Computed values

[LAK on r2SCAN geometries] InGaZnO4 (amorphous, low density, 5.53 g/cm³), O atom (bonded to 2 In and 1 Zn at 1.93 to 2.06 Å), defect-free, quenched sample 6 (remark: such values missed their lab check; a learned potential made the glass): ¹⁷O quadrupole coupling C_Q (eQV_zz/h) = 4.77 MHz